Calculated properties

Calculations on AgPb (space group Pm-3m, cubic) with PBE yield a unit cell dimension a of 3.657 angstrom, a ρ_calc of 10.70 g cm⁻³ and a mean nearest-neighbour distance of 3.167 angstrom. With PBE, we obtain for In2Ag3Sn2 (space group C2/m, monoclinic) a unit cell dimension a of 5.841 angstrom, a unit-cell parameter b of 3.432 angstrom, a unit-cell parameter c of 15.98 angstrom, a ρ_calc of 8.268 g cm⁻³, a mean nearest-neighbour distance of 2.952 angstrom and a lattice parameter β (conventional cell) of 97.46 deg. With PBE, we obtain for Ta3TiC4 (space group Pmmm) (+1.5% uniaxial strain along [010]) a unit cell dimension a of 3.137 angstrom, a unit-cell parameter b of 4.519 angstrom, a unit-cell parameter c of 6.271 angstrom, a ρ_calc of 11.93 g cm⁻³, a mean nearest-neighbour distance of 2.210 angstrom and a shortest C–neighbor distance in the first coordination shell of 2.201 angstrom. Calculations on NiAsSe3 (space group C2/m) (-1.2% biaxial strain in the (001) plane) with rev-vdW-DF2 yield a unit cell dimension a of 6.487 angstrom, a unit-cell parameter b of 10.93 angstrom, a unit-cell parameter c of 6.250 angstrom, a ρ_calc of 5.894 g cm⁻³, a mean nearest-neighbour distance of 2.440 angstrom and a shortest As–neighbor distance in the first coordination shell of 2.568 angstrom. Calculations on GdYN2 (space group P-6m2) (at 10 GPa) with PBEsol yield a unit cell dimension a of 3.921 angstrom, a unit-cell parameter c of 4.816 angstrom, a ρ_calc of 7.099 g cm⁻³, a mean nearest-neighbour distance of 2.264 angstrom, a shortest N–neighbor distance in the first coordination shell of 2.264 angstrom and a distance from N to its farthest first-shell neighbor of 2.408 angstrom. With PBE+U, we obtain for EuRh6Ge4 (space group P-6m2, hexagonal) a unit cell dimension a of 7.243 angstrom and a unit-cell parameter c of 3.888 angstrom. With r2SCAN, we obtain for AlB2N3 (space group Cmc21) (+1.6% biaxial strain in the (010) plane) a unit cell dimension a of 2.767 angstrom, a unit-cell parameter b of 14.50 angstrom, a unit-cell parameter c of 4.432 angstrom, a ρ_calc of 3.385 g cm⁻³, a mean nearest-neighbour distance of 1.609 angstrom and a shortest B–neighbor distance in the first coordination shell of 1.555 angstrom. Calculations on Na2TiMoO6 (space group R3, rhombohedral) (-3% biaxial strain in the (0001) plane) with PBEsol yield a unit cell dimension a of 5.233 angstrom, a unit-cell parameter c of 13.70 angstrom, a ρ_calc of 4.382 g cm⁻³, a mean nearest-neighbour distance of 1.910 angstrom, a shortest Na–neighbor distance in the first coordination shell of 2.286 angstrom and a distance from Na to its farthest first-shell neighbor of 2.485 angstrom. Calculations on Nb2VN3 (space group C2/m, monoclinic) (+2% biaxial strain in the (001) plane) with r2SCAN yield a unit cell dimension a of 12.26 angstrom, a unit-cell parameter b of 2.977 angstrom, a unit-cell parameter c of 7.338 angstrom, a ρ_calc of 7.516 g cm⁻³, a mean nearest-neighbour distance of 2.126 angstrom and a shortest Nb–neighbor distance in the first coordination shell of 2.086 angstrom. Calculations on NiCu (space group C2/m, monoclinic) with LDA yield a unit cell dimension a of 8.115 angstrom, a unit-cell parameter b of 2.454 angstrom, a unit-cell parameter c of 4.260 angstrom, a ρ_calc of 9.719 g cm⁻³, a mean nearest-neighbour distance of 2.417 angstrom and a lattice parameter β (conventional cell) of 100.0 deg. Calculations on In4Te2SeS (space group Fmm2) (at 2 GPa) with PBEsol yield a unit cell dimension a of 6.894 angstrom, a unit-cell parameter b of 11.08 angstrom, a unit-cell parameter c of 10.97 angstrom, a ρ_calc of 6.543 g cm⁻³, a mean nearest-neighbour distance of 2.795 angstrom and a shortest In–neighbor distance in the first coordination shell of 2.505 angstrom. Calculations on Zr2Fe3Ge (space group P63/mmc) (-2.4% biaxial strain in the (0001) plane) with LDA yield a unit cell dimension a of 4.795 angstrom, a unit-cell parameter c of 8.072 angstrom, a ρ_calc of 8.732 g cm⁻³, a mean nearest-neighbour distance of 2.509 angstrom, a shortest Ge–neighbor distance in the first coordination shell of 2.473 angstrom and a distance from Ge to its farthest first-shell neighbor of 2.473 angstrom. When unstrained Zr2Fe3Ge (MgZn2 type, P63/mmc) is measured, a = 5.02, c = 8.169 Å. Calculations on PtNiSi2 (space group Pmc21, orthorhombic) (-2% biaxial strain in the (010) plane) with LDA yield a unit cell dimension a of 3.356 angstrom, a unit-cell parameter b of 5.875 angstrom, a unit-cell parameter c of 5.233 angstrom, a ρ_calc of 9.977 g cm⁻³, a mean nearest-neighbour distance of 2.297 angstrom and a shortest Si–neighbor distance in the first coordination shell of 2.272 angstrom. Calculations on ordered PbS0.25Se0.25Te0.5 (space group C2/m, monoclinic) (-1.5% uniaxial strain along [100]) with LDA yield a unit cell dimension a of 14.22 angstrom, a unit-cell parameter b of 4.394 angstrom, a unit-cell parameter c of 7.584 angstrom, a ρ_calc of 8.505 g cm⁻³, a mean nearest-neighbour distance of 3.018 angstrom and a shortest S–neighbor distance in the first coordination shell of 2.953 angstrom. Calculations on EuFe6Ge4Si2 (space group Cmcm) with PBE+U yield a unit cell dimension a of 8.189 angstrom, a unit-cell parameter b of 17.43 angstrom and a unit-cell parameter c of 5.036 angstrom. Calculations on Al2O3 (space group R-3, rhombohedral) (+1% uniaxial strain along [0001]) with PBEsol yield a unit cell dimension a of 4.810 angstrom, a unit-cell parameter c of 13.57 angstrom, a ρ_calc of 3.735 g cm⁻³, a mean nearest-neighbour distance of 1.856 angstrom, a shortest O–neighbor distance in the first coordination shell of 1.839 angstrom and a distance from O to its farthest first-shell neighbor of 2.008 angstrom. As measured, unstrained Al2O3 (phase not stated) has a density of 3.98 g/cm³ (single crystal, whisker).